rhombohedral BaHfB₂O₆ in R-3c / r2SCAN / bulk elastic modulus 100 GPa